Calculated properties

When C10H18N8NiO2 [P-1] is calculated with r²SCAN+rVV10, the field gradient Vzz (Ni) is 9.26 ×10²¹ V/m², the field gradient's asymmetry (Ni) is 0.86, the quadrupole coupling size (Ni) is 36.3 MHz, the highest NQR line (Ni) is 20.3 MHz, the field gradient Vzz (O) is -21.2 ×10²¹ V/m² and the field gradient's asymmetry (O) is 0.68. When VCrGa [I4mm, #107] is calculated with DFT (r2SCAN), the field gradient Vzz (V) is -2.26 ×10²¹ V/m², the field gradient's asymmetry (V) is 0.00, the quadrupole coupling size (V) is 2.84 MHz, the highest NQR line (V) is 0.608 MHz, the field gradient Vzz (Cr) is -4.05 ×10²¹ V/m² and the field gradient's asymmetry (Cr) is 0.00. We ran DFT (r2SCAN) on Y3PdGa3Si2 [P-62m] and found that its field gradient Vzz (Y) is -2.35 ×10²¹ V/m², its field gradient's asymmetry (Y) is 0.14, its field gradient Vzz (Pd) is -0.10 ×10²¹ V/m², its field gradient's asymmetry (Pd) is 0.00, its quadrupole coupling size (Pd) is 1.59 MHz and its highest NQR line (Pd) is 0.477 MHz. When Ba2Sr3Ga5Sn [P-6m2, #187] is calculated with DFT (r2SCAN), the field gradient Vzz (Ba) is -3.93 ×10²¹ V/m², the field gradient's asymmetry (Ba) is 0.00, the quadrupole coupling size (Ba) is 22.4 MHz, the highest NQR line (Ba) is 11.2 MHz, the field gradient Vzz (Sn) is 4.09 ×10²¹ V/m² and the field gradient's asymmetry (Sn) is 0.00. When TiPd2Pt5 [Pbam, #55] is calculated with DFT (r2SCAN), the field gradient Vzz (Ti) is -2.09 ×10²¹ V/m², the field gradient's asymmetry (Ti) is 0.64, the quadrupole coupling size (Ti) is 12.5 MHz, the highest NQR line (Ti) is 2.56 MHz, the field gradient Vzz (Pd) is -2.75 ×10²¹ V/m² and the field gradient's asymmetry (Pd) is 0.17. When LaIr4Zn8 [I4/mmm, #139] is calculated with DFT (r2SCAN), the field gradient Vzz (La) is 10.0 ×10²¹ V/m², the field gradient's asymmetry (La) is 0.00, the quadrupole coupling size (La) is 50.0 MHz and the highest NQR line (La) is 10.7 MHz. When SrYZn2 [P4/mmm] is calculated with DFT (r2SCAN), the field gradient Vzz (Zn) is 3.96 ×10²¹ V/m², the field gradient's asymmetry (Zn) is 0.72, the quadrupole coupling size (Zn) is 11.7 MHz and the highest NQR line (Zn) is 3.24 MHz. We ran DFT (r2SCAN) on CaPdPt2B [P4/mmm, #123] and found that its field gradient Vzz (Ca) is -1.56 ×10²¹ V/m², its field gradient's asymmetry (Ca) is 0.00, its quadrupole coupling size (Ca) is 1.54 MHz, its highest NQR line (Ca) is 0.331 MHz, its field gradient Vzz (Pd) is -7.26 ×10²¹ V/m² and its field gradient's asymmetry (Pd) is 0.00.